a-In-Ga-O (cation ratio In:Ga = 2:1), In atom (bonded to 5 O; 2.63 Å from the defect) at an O vacancy (charge +2; the missing O was bonded to 2 In and 1 Ga; nearest metals Ga at 2.0 Å, In at 2.2 Å, In at 2.6 Å, In at 3.0 Å and Ga at 3.4 Å) / LAK on r2SCAN geometries (remark: such values missed their lab check, which had only other elements; a learned potential made the glass; the sign means little, as η is near 1) / C_Q(¹¹⁵In) -368 MHz
amorphous InGaZnO_x (In/Ga/Zn molar ratio 10/1/1), In atom (bonded to 6 O; 3.65 Å from the defect) at interstitial H (charge -1; as a hydroxyl; nearest metals In at 2.7 Å, In at 2.8 Å, Zn at 2.9 Å, In at 3.2 Å and In at 3.3 Å) / LAK on r2SCAN geometries (remark: such values missed their lab check, which had only other elements; a learned potential made the glass; it may ionize in a larger cell; metals trap two of the electrons, and in HSE06 such forms are almost never as stable as charge +1) / C_Q(¹¹⁵In) 275 MHz